formula & case & functional & remark & result \\
\hline
otherwise H-passivated Si(001)-(2×1) surface & band of the symmetric Si-B stretch of BH2 bonded to two Si (mixed with the motion of the slab's own bonds; one mode per cell) at the reacting site after the step B2H6(g) → BH3* + BH3(g) (at the two atoms of one dimer (bare Si and bare Si)), 2.4 nm² surface cell & DFT-PBEsol & not checked against measurements; the product may have lower forms; rough, from few k-points & infrared intensity (per cell, summed over both in-plane directions) 0.0 km/mol \\
hydroxylated (-111)-oriented monoclinic ZrO$_2$ surface with 4.5 × 10¹⁴ bridging OH/cm² & band of the antisymmetric Mo-O stretch of O bonded to Mo and Zr (2 modes per cell) at the reacting site after the step O-H* + MoO2Cl2 → O-MoO2Cl* + HCl, 1.3 nm² surface cell & r2SCAN+rVV10 & not checked against measurements; the product may have lower forms & infrared intensity (per cell, field normal to the surface) 31 km/mol \\